Calculations on GaAsBr in P63/mmc with r2SCAN+rVV10 yield a magnetization M of 0.00 Bohr magnetons per atom.

With r²SCAN, we obtain for SrNi2Si in P63/mmc a volume per atom of 18.3 A^3/atom.

With HSE06, we obtain for SrHgO2 in R-3m a computed minimum direct band gap of 4.26 eV, a computed E_g^SOC of 3.97 eV, a mass density of 6.52 g/cm³ and a decomposition energy (negative if stable) of -193 meV atom⁻¹.

Calculations on YZnAlC2 in P3m1 with r²SCAN yield an enthalpy of formation of -0.26 eV atom⁻¹.